Computed values

crystal  symmetry  case  theory  remark  lattice thermal conductivity at 300 K for a defect concentration of 1 × 10²¹ cm⁻³ [W/m·K]
3C-SiC  #216  Cd(Si) defect, charge +1, 3 unpaired electrons, no free-carrier scattering  PBEsol (partly with r²SCAN force constants) + T-matrix and Boltzmann transport  the same calculation in r2SCAN missed its lab check on dopants that give free carriers; the defect's scattering is probably a little low; leaves out scattering by the defect's spin or reorientation; may not be converged in the phonon mesh; rough, as it's largely extrapolated to long waves; from a small supercell, whose images affect the defect strongly; sensitive to a small gap between the defect's levels  55.7